Calculated properties

| Compound | Space group | Case | Theory | Result | expt. |
|---|---|---|---|---|---|
| β-cristobalite silicon(IV) oxide | No. 122 | -1% uniaxial strain along [001] | PBE0@PBE | calculated electronic band gap 8.42 eV | unstrained SiO2 (α-quartz, P3121): band gap 8.9 eV |
| B11 ZrAg | P4/nmm | +3.6% uniaxial strain along [110] | DFT-PBEsol | lattice parameter a 3.508 angstrom; c lattice constant 6.402 angstrom; density ρ 8.399 g/cm3; average nearest-neighbor distance 2.863 angstrom; shortest Zr–X distance (X in the first shell) 2.879 angstrom; distance from Zr to its farthest first-shell neighbor 3.508 angstrom | unstrained ZrAg (TiCu type (B11), P4/nmm): a = 3.47 Å |